compound  space group  functional  result
CaGa2P2O7  R32  HSE06  calculated VBM–CBM gap 4.94 eV
InAuAs2  P2/m  PBEsol  density of states within about 0.2 eV of the Fermi energy 0.378 states/eV per atom; ħω_p (directional average) 5.857 eV; orientationally averaged ρλ figure of merit 13.42 10⁻¹⁶ Ω m²